Calculated properties

Formula & Space group & Functional & DOS within ~0.2 eV of EF [states/eV per atom] & Mean carrier speed at the Fermi energy [10⁵ m/s] & Voigt–Reuss–Hill shear modulus [GPa] & Young's modulus (Voigt–Reuss–Hill average) [GPa] & Elastic constant C11 [GPa] & Elastic constant C12 [GPa] \\
\hline
LaIrCu & P-6m2 & GGA-PBEsol & 0.729 & 3.146 & 23.84 & 66.73 & 173.3 & 144.8 \\